Calculated properties

Q: What does revPBE give for HfN in P63/mmc (uniaxial strain ∥ [0001]: +1.2%) (remark: doubtful)?
A: The mean Fermi velocity is 4.946 10⁵ m/s.

Task: estimate the LDA (VWN) result for CsCl-type MgPd in Pm-3m (remark: doubtful).
Answer: mean Fermi velocity 6.260 10⁵ m/s

Q: What does PBEsol give for WNiP2 in P-3m1 (remark: doubtful)?
A: The mean Fermi velocity is 4.958 10⁵ m/s.

Q: What does rev-vdW-DF2 give for L11 NiCu in R-3m?
A: The mean Fermi velocity is 3.699 10⁵ m/s.

Task: estimate the PBEsol result for AgAl3 in P4/mmm (remark: doubtful).
Answer: mean Fermi velocity 9.968 10⁵ m/s

Task: estimate the SCAN result for SnAl2 in P-3m1 (at the lattice parameters of GaAl2) (remark: doubtful).
Answer: mean Fermi velocity 13.88 10⁵ m/s

Q: What does PW91 give for TiTaRu2 in Fm-3m?
A: The mean Fermi velocity is 3.534 10⁵ m/s.

Q: What does r2SCAN give for Au3Cu in Pm-3m (+2% uniaxial strain along [001], other dimensions held)?
A: The mean Fermi velocity is 9.094 10⁵ m/s, the energy relative to the unstrained cell is 3.315 meV/atom and the uniaxial stress, positive in tension is 3.467 GPa.

Task: estimate the r2SCAN result for LuIn3 in Pm-3m.
Answer: mean Fermi velocity 8.307 10⁵ m/s, shear modulus (Hill average) 27.67 GPa, Young's modulus (Hill average) 72.28 GPa, elastic constant C11 98.35 GPa, elastic constant C12 44.05 GPa and elastic constant C44 28.02 GPa

Task: estimate the PBEsol result for SnGe in C2/m (+1.5% biaxial strain in the (010) plane) (remark: doubtful).
Answer: mean Fermi velocity 8.760 10⁵ m/s

Task: estimate the PBE result for EuSnNSb in P3m1.
Answer: mean Fermi velocity 3.325 10⁵ m/s and largest spin moment on one atom 6.563 μB

Task: estimate the LDA result for hcp Re (uniaxial strain ∥ [1-100]: -1.6%) (remark: doubtful).
Answer: mean Fermi velocity 5.158 10⁵ m/s